{"formula": "tetragonal (P42/nmc) ZrO2 with Y on 6.25% of the cation sites and Mo on 3.12% of the cation sites", "case": "stress-free, one quasi-random Zr29Y2MoO64 cell", "xc": "HSE", "remark": "not checked against measurements", "calculated band gap (counting any defect levels) [eV]": 4.0}
{"formula": "gallium zinc oxide (amorphous, 1 Ga per 5 Zn)", "case": "O atom (bonded to 2 Ga and 1 Zn; 2.96 Å from the defect) at an O vacancy holding two H (charge +2; as one H on metal and a hydroxyl; the missing O was bonded to 2 Ga and 1 Zn; nearest metals Ga at 1.7 Å, Zn at 2.0 Å, Ga at 2.9 Å, Zn at 3.0 Å and Ga at 3.3 Å)", "xc": "r²SCAN", "remark": "not checked against measurements; a learned potential made the glass; without the cell's charged background, about 0.2 eV higher per unit of positive charge; with the core hole its sign may differ", "initial-state O 1s binding-energy shift (relative to its element's mean in the defect-free film) [eV]": 0.66, "initial-state O 1s binding-energy shift (relative to the same atom without the defect) [eV]": 0.34}
{"formula": "N vacancy with added 2 H near the interface of pseudomorphic Al0.25Ga0.75N on GaN(0001)", "case": "1.0 Å into the Al0.25Ga0.75N from interface 1, the Ga face, (0001), of GaN against Al0.25Ga0.75N", "xc": "r²SCAN", "remark": "one site in one model; shallow levels aren't counted", "stable charge with the Fermi level at the VBM of GaN [e]": 3, "stable charge with the Fermi level at the CBM of GaN [e]": 1}
{"formula": "amorphous phase of In-Ga-Zn-O with 2:3:1 cation stoichiometry", "case": "O atom (bonded to 1 In and 3 Ga; 3.41 Å from the defect) at an O vacancy (charge +2; the missing O was bonded to 1 In and 2 Ga; nearest metals Ga at 1.9 Å, Ga at 2.3 Å, In at 2.5 Å, In at 3.0 Å and Ga at 3.2 Å)", "xc": "HSE06 on r²SCAN geometries", "remark": "such values missed their lab check; a learned potential made the glass", "quadrupole coupling C_Q of ¹⁷O [MHz]": 3.97}
{"formula": "hydroxylated α-Al2O3(0001) with 15.3 bridging OH/nm²", "case": "reaction O-WCl4* + H2O → O-WCl3(OH)* + HCl (co-reactant's ligand exchange; following O-H* + WCl5 → O-WCl4* + HCl; the grafted W is bonded to one O of the surface), 1.37 nm² supercell", "xc": "HSE06-D3(BJ)//r²SCAN+rVV10", "remark": "r2SCAN+rVV10 missed its lab check on barriers", "activation barrier (from the adsorbed state) [eV]": 0.87, "transition-state energy (relative to the separated reactants) [eV]": 0.28, "reverse barrier (from the adsorbed products) [eV]": 0.53, "overall barrier (largest rise from any state to a later one, desorption included) [eV]": 0.91}
{"formula": "β-Si3N4", "sg": "P63/m", "case": "interstitial H next to interstitial H, net spin 1 μB at charge -1 and 0 μB at charge -2, in a metastable form at charge -2", "xc": "HISS", "remark": "one charge is never the lowest (negative U); a lower electronic state was found; the pair isn't bound at some charges; such barriers missed their lab check, and real ones can be far lower", "classical capture barrier from the configuration-coordinate curves (electron capture at charge -1) [eV]": 0.27, "Marcus capture barrier (electron capture at charge -1) [eV]": 0.25, "Marcus capture barrier (hole capture at charge -2) [eV]": 2.35}
{"formula": "baddeleyite-type HfO2", "case": "F–Mg defect pair (F_O–Mg_Hf), charge 0, spin 1/2, on the O site with 3 Hf at a mean 2.08 Å, about C1 symmetry, nucleus: O with 2 Hf at 2.00 to 2.01 Å and 1 Mg at 2.13 Å, 2.72 Å from the atom with the most spin", "xc": "r²SCAN on HSE06 geometries", "remark": "this charge is never the stable one; in a test radical the isotropic part was over 25% off the all-electron value", "isotropic ¹⁷O hyperfine coupling a [MHz]": -10.3, "axial ¹⁷O hyperfine coupling b (A∥ = a + 2b) [MHz]": -10.3}
{"formula": "gaseous BMe2(SiMe3)", "case": "name: dimethyl(trimethylsilyl)borane", "xc": "ωB97X-D3(BJ)", "zero-point energy [eV]": 5.135}
{"formula": "aqueous cleavage of the Si-Si bond of SiH-Si at a corner of a ten-atom cage cut from silicon and capped with H, as on a (111) face (a cluster model of silicon) by acid hydrolysis with H3O⁺", "case": "3 more H2O in the explicit shell, etchant at 1 mol/L, alternative route, not the lowest found, dissociative (bond breaks first)", "xc": "r²SCAN-D4/SMD//B3LYP-D4", "remark": "this method missed its lab check; rough, as a constrained structure stands in for a saddle; probably too high, as the hydronium must stay beside the bond", "Gibbs energy barrier at 25 °C (largest rise from the reactants or any minimum reached first) [kJ/mol]": 203.9}
{"formula": "an extra C atom in amorphous TaC", "case": "in one cell, at the highest saddle of the easiest endless path, with nearby atoms C 1.46, Ta 2.01, Ta 2.04, Ta 2.11 Å away, without zero-point energy", "xc": "RPBE on rescaled r²SCAN geometries", "remark": "not checked against measurements; a cell of the glass isn't fully settled; the settled glass's own saddles weren't calculated, which makes the barrier unsure; the chain of hops may not join up in DFT; exchange with the host's own atoms wasn't searched, and may be easier; for H in metallic glasses such barriers are mostly above the measured ones; a learned potential made the glass", "activation energy of permeation (per atom, from diamond) [eV]": 2.63}
{"formula": "O out-diffusion at Si-terminated NbSi2(10-12)", "case": "oxygen at 1.0 atoms per nm², moving from its lowest energy minimum at depths of 2.15 to 4.3 Å to its lowest at depths up to 2.15 Å", "xc": "r²SCAN+rVV10 on rescaled rev-vdW-DF2 geometries", "remark": "not checked against measurements; a lower route may have been missed; not the effective barrier, as the route passes a lower minimum that would trap the atom", "energy of the saddle point relative to the starting site (without zero-point energy) [eV]": 0.81}
{"formula": "amorphous phase of In-Ga-Zn-O with 2:1:3 cation stoichiometry", "case": "O atom (of a hydroxyl; neighbours Ga at 2.04 Å (which has 5 O), Zn at 2.17 Å (6 O), In at 2.36 Å (5 O); H at 0.972 Å; 0.97 Å from the defect) at interstitial H (charge +1; as a hydroxyl; nearest metals Ga at 2.5 Å, In at 2.5 Å, Ga at 2.8 Å, Zn at 2.9 Å and In at 2.9 Å)", "xc": "r²SCAN with half a core hole", "remark": "such values missed their lab check; a learned potential made the glass", "shift of the onset of the O K-edge absorption (relative to the same atom without the defect) [eV]": 2.00, "shift of the centroid of the O K-edge absorption (relative to the same atom without the defect) [eV]": 1.20}
{"formula": "gas-phase reaction Mo(cyclo[CH2CHCHCHCHCHCH])(CO)2 + Si(CH3)(OSiH3)3 → Mo(cyclo[CH2CHCHCHCHCHCH])(Si(OSiH3)3)(CH3)(CO)2", "case": "second reactant: a molecular model of a methyl; surface modeled: a low-k organosilicate", "xc": "ωB97M-V//ωB97X-D3(BJ)", "remark": "not checked against measurements", "activation enthalpy at 298 K (from separated reactants, singlet path) [kJ/mol]": 11.4}
{"formula": "the reaction Co(acac)2(g) + 6 O2(g) → Co(s) + 6 CO2(g) + 4 CO(g) + 7 H2(g)", "case": "acac: acetylacetonate", "xc": "ωB97M-V with measured sublimation enthalpies", "remark": "this method missed its lab check", "reaction enthalpy at 298 K [eV]": -20.32}
{"formula": "β-SiC", "case": "substitutional Ru impurity at the Si site, 3C polytype, charge +1, spin 1/2, about D2d symmetry, nucleus: Si with 4 C at 1.88 to 1.89 Å, 5.35 Å from the atom with the most spin, mean of 4 alike", "xc": "r²SCAN on HSE06 geometries", "remark": "the isotropic part lacks core polarization", "isotropic ²⁹Si hyperfine coupling a [MHz]": -1.08, "axial ²⁹Si hyperfine coupling b (A∥ = a + 2b) [MHz]": -0.33}
{"formula": "Sn at the coincidence interface of Ir(111) with Ta-terminated WC-type TaN(0001)", "case": "one solute atom per 1.02 nm², matched at 16:13 surface cells, rotated by 13.9°, TaN strained by 2.7% and 2.7%", "xc": "GGA-PBEsol", "remark": "not checked against measurements; an idealized interface, with no sites tried inside the TaN", "segregation energy from a substitutional site in bulk Ir (negative if bound) (most stable site) [eV]": -0.43}
{"formula": "surface reaction HI(ads) → H(ads) + I(ads) on Co/Si-terminated CoSi2(110)", "xc": "optB88-vdW//rev-vdW-DF2", "remark": "the same calculation in rev-vdW-DF2 missed its lab check", "activation barrier from the adsorbed reactant [eV]": 0.13, "energy of the transition state relative to the gas-phase reactant [eV]": -0.43}
{"formula": "gas-phase formation of WO(SiHCl2)F3 and HF from WOF4 and SiH2Cl2 by silylation", "xc": "CCSD(T)//ωB97X-D3(BJ)", "remark": "not checked against measurements", "reaction enthalpy at 298 K [kJ/mol]": 127.5}
{"formula": "first intermediate in the aqueous cleavage of the Si-O bond of Si(OSiH3)2(O⁻)-OSiH3 (a cluster model of SiO2 in an alkali) by water (helped by H3PO4)", "case": "3 further explicit waters, etchant at 1 mol/L, associative path; at this point: adduct", "xc": "ωB97M-V/SMD//B3LYP-D4", "Si-O Wiberg bond order (bond to the leaving group)": 0.64, "intrinsic atomic orbital charge on the central Si [e]": 1.87, "intrinsic atomic orbital charge on the leaving O [e]": -1.00}
{"formula": "rutile GeO2", "sg": "P42/mnm", "case": "Ru on Ge's site, net spin 2 μB at charge 0 and 1 μB at charge -1", "xc": "DD-r²SCAN", "remark": "such values missed their lab check", "emission width at 0 K (electron capture at charge 0) [eV]": 0.60, "emission width at 0 K (hole capture at charge -1) [eV]": 0.60}
{"formula": "aqueous Ge(OH)3-F + HF reaction (Ge-F cleavage)", "case": "3 extra explicit H2O, [etchant] = 1 M, associative pathway", "xc": "LC-ωPBE-D3(BJ)/SMD//B3LYP-D4", "remark": "this method missed its lab check; the change with temperature is unreliable", "log10 of the Eyring rate per bond in s⁻¹ (80 °C, 1 mol/L of etchant)": 6.9}
{"formula": "α-In2Se3-type Al2Te3 monolayer", "case": "in a form with sixfold metals and the middle anion off-centre, on its own relaxed lattice", "xc": "r²SCAN", "remark": "not checked against measurements", "energy relative to the polar form [meV per 5-atom cell]": 134.64}
{"formula": "adsorbed nitrogen atoms on the Al/Cu-terminated η2-CuAl(001) surface, indexed with b < c < a", "case": "supercell area of 1.23 nm²", "xc": "rev-vdW-DF2", "remark": "the surface itself rearranges; lies above a mixture of thinner and denser layers in rev-vdW-DF2", "work function (2.4 per nm²) [eV]": 4.33, "mean Bader charge per adsorbate (2.4 per nm²) [e]": -2.00, "work function (4.1 per nm²) [eV]": 4.31, "mean Bader charge per adsorbate (4.1 per nm²) [e]": -2.01, "work function (6.5 per nm²) [eV]": 4.24, "mean Bader charge per adsorbate (6.5 per nm²) [e]": -2.02}
{"formula": "the gas-phase dissociation Nb(iPr)F4⁺ → NbF4 + iPr⁺", "xc": "ωB97M-V//ωB97X-D3(BJ)", "remark": "not checked against measurements", "dissociation energy at 0 K [eV]": 0.31}